DFT results

formula; space group; system; method; remark; lowest zone-center optical phonon frequency (negative if imaginary) [cm^-1]
AlB2-type HfB2; P6/mmm; -1.5% uniaxial strain along [0001]; PBE; -; 447.1
orthorhombic GePtRuSi; Pmn2_1; -; MACE-MPA-0 (machine-learned potential); doubtful: it relaxed to a cell whose proportions differ from the given one's by over 8%; 75.84
hexagonal Nb5P6; P6_3/mcm; -; PET-OMat-S (machine-learned potential); -; -55.79
zinc-blende InAs; F-43m; +2% uniaxial strain along [111]; PBE; -; 195.3
trigonal LiOSeY; P3m1; at the lattice parameters of YLiOTe; MACE-MPA-0 (machine-learned potential); -; 75.35
graphite (carbon); P6_3/mmc; ε_biax = +3% in the (0001) plane; vdW-DF; doubtful; 25.11
tetragonal GaN2Sc; P-4m2; -; SevenNet-l3i5 (machine-learned potential); -; 182.5
trigonal SeTeZn2; P3m1; -; r2SCAN+rVV10; -; 45.54